Calculated properties

CdCl2 (space group R-3m); rVV10; E_form -1.3 eV per atom [expt.: formation enthalpy -391.5 kJ/mol (298 K)]
Ag, substitutional Fe (Fe_Ag), 1 out of 27; DFT-PBEsol (remark: doubtful); density of states N(E) averaged over approximately E_F ± 0.4 eV 0.378 states/eV per atom
VSi2, (0001) film, about 11 Å thick, with Ti for the outermost V; DFT (LDA) (remark: doubtful); density of states N(E) averaged over approximately E_F ± 0.2 eV 0.750 states/eV per atom
Hg₂STe(11-20) slab (space group P3m1), 8.8 Å thick film; DFT-PBEsol; E_vac − E_VBM 5.3 eV